{"formula": "β-Si3N4", "case": "iridium interstitial (Ir(i)), charge 0, spin 1/2, about C1 symmetry, nucleus: Si with 4 N at 1.73 to 1.75 Å, 3.18 Å from the atom with the most spin", "xc": "DFT-HSE06", "remark": "the isotropic part lacks core polarization", "Si-29 contact hyperfine constant [MHz]": 1.83, "axial component b of the ²⁹Si hyperfine tensor (A∥ = a + 2b) [MHz]": -0.47}
{"formula": "Si2N2O", "sg": "Cmc21", "case": "vanadium (V, which isn't a vacancy) on Si's site, charge 0, spin 1/2, about C1 symmetry, nucleus: Si with 1 O at 1.62 Å and 3 N at 1.70 to 1.73 Å, 3.01 Å from the atom with the most spin", "xc": "r²SCAN on HSE06 geometries", "remark": "the isotropic part lacks core polarization", "Si-29 contact hyperfine constant [MHz]": -13.0, "axial component b of the ²⁹Si hyperfine tensor (A∥ = a + 2b) [MHz]": -1.44}